Computed values

| Formula | Symmetry | System | Theory | Remark | Result |
|---|---|---|---|---|---|
| HfTi2Mn8Zn | P3m1 | - | DFT-PBEsol | - | elastic constant C33 363.0 GPa; elastic constant C44 69.34 GPa; Poisson's ratio (Hill average) 0.354 |
| CoPt4 | - | (10-11) film, about 7 Å thick ({733} on the underlying cubic axes), with Ir for the outermost Pt | mBEEF | - | density of states within about 0.2 eV of the Fermi level 1.319 states/eV per atom; spin polarisation near the Fermi level -10.93 %; largest spin moment on one atom 2.117 μB |
| NiIn3 | P42/mnm | Pb_In (6-fold site), 1 in 24 | DFT-PBEsol | - | density of states within about 0.4 eV of the Fermi level 0.494 states/eV per atom |
| PdGeSe | Pca21 | - | TASK | doubtful: so small a gap may close between the k-points | theoretical band gap 0.03 eV |